Simulation summary

1. monoclinic HfO2 (space group P21/c), P on O's site, on the O site with 3 Hf neighbours at a mean 2.08 Å, net spin 1 μB at charge 0 and 0 μB at charge -1: HISS (remark: one charge is never the lowest (negative U); the host also self-traps holes; such barriers missed their lab check, and real ones can be far lower) Marcus hole-capture barrier, q = -1 2.06 eV
2. low quartz (silicon dioxide), interstitial iron, net spin 3 μB at charge -1 and 2 μB at charge -2, in a metastable form at charge -2: DD-r2SCAN (remark: one vibration describes it poorly; the carrier changes its orbital on the way; a real capture probably passes through an excited state; from an extrapolated curve; such barriers missed their lab check, and real ones can be far lower) Marcus barrier for electron capture in charge state -1 0.11 eV
3. 4H-silicon carbide, silicon self-interstitial, net spin 1 μB at charge +3 and 0 μB at charge +2: DFT (r2SCAN) (remark: one charge is never the lowest (negative U); such barriers missed their lab check, and real ones can be far lower) Marcus barrier for electron capture in charge state +3 2.21 eV, classical barrier to hole trapping by the defect in charge state +2, from configuration-coordinate curves 0.02 eV, Marcus hole-capture barrier, q = +2 0.02 eV
4. beta-silicon nitride, nitrogen on the silicon site, net spin 1 μB at charge +2 and 0 μB at charge +1: hybrid DFT (HSE06) (remark: a lower electronic state was found; other motions may carry the capture; one vibration describes it poorly; from an extrapolated curve; such barriers missed their lab check, and real ones can be far lower) Marcus barrier for electron capture in charge state +2 1.84 eV
5. monoclinic ZrO2 (space group P21/c), interstitial F, net spin 1 μB at charge 0 and 0 μB at charge -1, in a metastable form at charge 0: hybrid DFT (HSE06) (remark: from an extrapolated curve; such barriers missed their lab check, and real ones can be far lower) Marcus barrier for electron capture in charge state 0 1.08 eV
6. diamond cubic silicon (space group Fd-3m, no. 227), interstitial gold, net spin 1 μB at charge 0 and 0 μB at charge -1, in a metastable form at charge 0: DD-r2SCAN (remark: one charge is never the lowest (negative U); other motions may carry the capture; the carrier changes its orbital on the way; one vibration describes it poorly; from an extrapolated curve; such barriers missed their lab check, and real ones can be far lower) Marcus hole-capture barrier, q = -1 0.01 eV
7. wurtzite GaN (space group P63mc), Mn on Ga's site, net spin 2 μB at charge +2 and 3 μB at charge +1: hybrid DFT (HSE06) (remark: such barriers missed their lab check, and real ones can be far lower) Marcus barrier for electron capture in charge state +2 1.50 eV, classical barrier to hole trapping by the defect in charge state +1, from configuration-coordinate curves 0.02 eV, Marcus hole-capture barrier, q = +1 0.02 eV
8. cubic indium(III) oxide, oxygen self-interstitial, net spin 1 μB at charge +1 and 0 μB at charge 0: DFT (r2SCAN) (remark: from an extrapolated curve; such barriers missed their lab check, and real ones can be far lower) Marcus barrier for electron capture in charge state +1 0.04 eV
9. IGZO (space group P2/m, no. 10), hydrogen–tin complex (H_{i}–Sn_{Ga}), with its cations ordered, net spin 1 μB at charge +1 and 0 μB at charge 0, in a metastable form at charge 0: hybrid DFT (HSE06) (remark: one charge is never the lowest (negative U); the pair isn't bound at some charges; one vibration describes it poorly; from an extrapolated curve; such barriers missed their lab check, and real ones can be far lower) Marcus barrier for electron capture in charge state +1 0.24 eV, Marcus hole-capture barrier, q = 0 0.13 eV
10. diamond-cubic Ge (space group Fd-3m), Au on Ge's site, net spin 0 μB at charge +1 and 1 μB at charge 0: DFT (r2SCAN) (remark: the spin is unsure; the carrier changes its orbital on the way; depends on the cell's size; such barriers missed their lab check, and real ones can be far lower) Marcus barrier for electron capture in charge state +1 1.05 eV, Marcus hole-capture barrier, q = 0 0.00 eV
11. sapphire (aluminum oxide), aluminum monovacancy, net spin 3 μB at charge +2 and 2 μB at charge +1: DFT (r2SCAN) (remark: the same atoms are lower as another defect; the spin is unsure; from an extrapolated curve; such barriers missed their lab check, and real ones can be far lower) Marcus hole-capture barrier, q = +1 0.15 eV
12. zinc-blende GaAs (space group F-43m), P on Ga's site, net spin 0 μB at charge +2 and 1 μB at charge +1: DFT (r2SCAN) (remark: such barriers missed their lab check, and real ones can be far lower) Marcus barrier for electron capture in charge state +2 0.17 eV, classical barrier to hole trapping by the defect in charge state +1, from configuration-coordinate curves 0.09 eV, Marcus hole-capture barrier, q = +1 0.09 eV
13. HfZrO4 (space group Pc), Co on Hf's site, net spin 3 μB at charge -2 and 2 μB at charge -3: hybrid DFT (HSE06) (remark: from an extrapolated curve; such barriers missed their lab check, and real ones can be far lower) Marcus barrier for electron capture in charge state -2 0.23 eV
14. hexagonal lanthana (space group P-3m1, no. 164), manganese-for-lanthanum substitution, net spin 2 μB at charge +2 and 3 μB at charge +1: hybrid DFT (HSE06) (remark: one charge is never the lowest (negative U); the carrier changes its orbital on the way; the host also self-traps holes; such barriers missed their lab check, and real ones can be far lower) Marcus hole-capture barrier, q = +1 0.00 eV
15. β-gallium(III) oxide (space group C2/m, no. 12), gallium monovacancy, on the Ga site with 4 O neighbours at a mean 1.84 Å, net spin 2 μB at charge -1 and 1 μB at charge -2, in a metastable form at charge -2: HISS (remark: one charge is never the lowest (negative U); such barriers missed their lab check, and real ones can be far lower) Marcus barrier for electron capture in charge state -1 0.20 eV
16. zinc-blende SiGe (space group F-43m), Ni on Si's site, an ordered alloy, net spin 2 μB at charge 0 and 1 μB at charge -1: hybrid DFT (HSE06) (remark: the same atoms are lower as another defect; the spin is unsure; such barriers missed their lab check, and real ones can be far lower) Marcus barrier for electron capture in charge state 0 0.64 eV, Marcus hole-capture barrier, q = -1 0.10 eV